Computed values

When the etch step (*O)3Si(OH) + HF(g) + HF(g) → (*O)3SiF + HF(g) + H2O(g) (HF replacing OH, with a second HF as the proton's relay) on amorphous SiO2 with 1.4 free OH per nm² (at the Si that starts bonded to O at 1.62, O at 1.64, O at 1.64 and O at 1.66 Å, whose 1.62 Å bond breaks, 1.45 nm² cell) is calculated with transition-state theory on HSE06-D3(BJ)//r²SCAN+rVV10 (remark: r2SCAN+rVV10 missed its lab check on barriers; one patch of a glass that a learned potential made; one site of one small amorphous model; other bonds change too; the surface is metastable, as it has a lower form), the log10 of the rate constant in s⁻¹ for reaction from the adsorbed state at 25 °C is -4.3, the log10 of the rate constant in s⁻¹ for reaction from the adsorbed state at 250 °C is 2.4 and the log10 of the rate constant in s⁻¹ for reaction from the adsorbed state at 600 °C is 6.0.